1. H/Si(001)-(2×1), reaction H* + H* → H2(g) (recombinative desorption) at facing atoms of two dimer rows (Si-H and Ge-H), lateral cell area of 2.36 nm²: transition-state theory on r2SCAN+rVV10 (remark: this method missed its lab check on barriers; the path was followed in a higher electronic state) lg(k/s⁻¹) at 400 °C -3.5, lg(k/s⁻¹) at 600 °C 0.4, lg(k/s⁻¹) at 800 °C 2.8, lg(k/s⁻¹) at 1000 °C 4.4
2. clean Si(001) 2×1, reaction GeH2(g) → GeH2* (addition to dangling bonds; the Ge atom bridges the two sites) at neighbouring atoms of two dimers in one row (bare Si and bare Si), lateral cell area of 2.36 nm²: transition-state theory on rev-vdW-DF2//r2SCAN+rVV10 (remark: r2SCAN+rVV10 missed its lab check on barriers; a barrierless path may exist; a lower path may exist; a state with two lone dangling bonds may have a lower, spin-polarized form) log10(k/s⁻¹) from the adsorbed state at 400 °C 6.8, log10(k/s⁻¹) from the adsorbed state at 600 °C 8.2, log10(k/s⁻¹) from the adsorbed state at 800 °C 9.0, log10(k/s⁻¹) from the adsorbed state at 1000 °C 9.6
3. β-Si$_{3}$N$_{4}$(0001) surface with 6.0 NH$_{2}$/nm² and 6.0 NH/nm², reaction N-H* + Si(OEt)4 → N-Si(OEt)3* + EtOH (first ligand exchange), lateral cell area of 1.50 nm²: transition-state theory on r2SCAN+rVV10 (remark: this method missed its lab check on barriers; a higher saddle may lie on the way) log10(k/s⁻¹) from the adsorbed state at 100 °C -2.6, log10(k/s⁻¹) from the adsorbed state at 200 °C 0.6, log10(k/s⁻¹) from the adsorbed state at 300 °C 2.7, log10(k/s⁻¹) from the adsorbed state at 400 °C 4.1
4. otherwise H-covered Si(001)-2×1, with one Ga atom just under the site, reaction Cl* + H* → HCl(g) (recombinative desorption) at the two atoms of one dimer (Si-Cl and Si-H), 2.36 nm² cell: transition-state theory on HSE06-D3(BJ)//r2SCAN+rVV10 (remark: r2SCAN+rVV10 missed its lab check on barriers) lg(k/s⁻¹) at 400 °C -1.8, lg(k/s⁻¹) at 600 °C 1.7, lg(k/s⁻¹) at 800 °C 3.8, lg(k/s⁻¹) at 1000 °C 5.4